HSE06 hybrid DFT gives tetragonal AgIn3As2Te2 (space group P-4m2) a calculated band-gap energy of 0.36 eV.